First-principles data

* HfZrTiS6, nanosheet: HSEsol ionization potential 6.84 eV
* GaAl4PAs4 (Imm2), (100) surface, 4.0 Å film: DFT-r2SCAN ionization potential 5.93 eV